## orthorhombic PdZn4 in Cmmm
DFT (r2SCAN) results
reflectivity at 450 nm: 63 %
reflectivity at 550 nm: 69 %
reflectivity at 633 nm: 71 %
reflectivity at 650 nm: 71 %

## Pd2Cu3Au in P4/mmm
DFT (r2SCAN) results
reflectivity at 450 nm: 55 %
reflectivity at 550 nm: 61 %
reflectivity at 633 nm: 65 %
reflectivity at 650 nm: 66 %

## rhombohedral BaCa2La in R3m
DFT (r2SCAN) results
reflectivity at 450 nm: 60 %
reflectivity at 550 nm: 57 %
reflectivity at 633 nm: 59 %
reflectivity at 650 nm: 59 %

## tetragonal Ba2Au3Ga4Sb in P-4m2
DFT (r2SCAN) results
reflectivity at 450 nm: 54 %
reflectivity at 550 nm: 57 %
reflectivity at 633 nm: 55 %
reflectivity at 650 nm: 55 %

## tetragonal Nb2ZnIn in P4/mmm
DFT (r2SCAN) results
reflectivity at 450 nm: 50 %
reflectivity at 550 nm: 49 %
reflectivity at 633 nm: 50 %
reflectivity at 650 nm: 51 %

## tetragonal Sr2AgAu3Al4 in P-4m2
DFT (r2SCAN) results
reflectivity at 450 nm: 64 %
reflectivity at 550 nm: 65 %
reflectivity at 633 nm: 65 %
reflectivity at 650 nm: 66 %

## orthorhombic Y2Au5Al8Si2 in Cmmm
DFT (r2SCAN) results
reflectivity at 450 nm: 38 %
reflectivity at 550 nm: 41 %
reflectivity at 633 nm: 55 %
reflectivity at 650 nm: 57 %

## tetragonal Sc4PdCu3 in P4/mmm
DFT (r2SCAN) results
reflectivity at 450 nm: 27 %
reflectivity at 550 nm: 39 %
reflectivity at 633 nm: 50 %
reflectivity at 650 nm: 52 %

## orthorhombic CaAg3Ge2 in Immm
DFT (r2SCAN) results
reflectivity at 450 nm: 48 %
reflectivity at 550 nm: 43 %
reflectivity at 633 nm: 45 %
reflectivity at 650 nm: 45 %

## ZnGa5Al2 in P-1
DFT (r2SCAN) results
reflectivity at 450 nm: 93 %
reflectivity at 550 nm: 93 %
reflectivity at 633 nm: 93 %
reflectivity at 650 nm: 93 %

## cubic Zr6Zn23 in Fm-3m
DFT (r2SCAN) results
reflectivity at 450 nm: 54 %
reflectivity at 550 nm: 57 %
reflectivity at 633 nm: 55 %
reflectivity at 650 nm: 55 %

## CaNi3Ge2 in P63/mmc
DFT (r2SCAN) results
reflectivity at 450 nm: 40 %
reflectivity at 550 nm: 50 %
reflectivity at 633 nm: 56 %
reflectivity at 650 nm: 57 %

## Y3Mg3CuZn2 in P-62m
DFT (r2SCAN) results
reflectivity at 450 nm: 55 %
reflectivity at 550 nm: 66 %
reflectivity at 633 nm: 71 %
reflectivity at 650 nm: 70 %

## cubic AgMnCr4S8 in F-43m
DFT (r2SCAN) results
reflectivity at 450 nm: 33 %
reflectivity at 550 nm: 32 %
reflectivity at 633 nm: 32 %
reflectivity at 650 nm: 31 %

## orthorhombic Y4NiPt3 in Pmm2
DFT (r2SCAN) results
reflectivity at 450 nm: 52 %
reflectivity at 550 nm: 46 %
reflectivity at 633 nm: 49 %
reflectivity at 650 nm: 51 %

## Ca5Au2In in I4/mcm
DFT (r2SCAN) results
reflectivity at 450 nm: 66 %
reflectivity at 550 nm: 64 %
reflectivity at 633 nm: 65 %
reflectivity at 650 nm: 66 %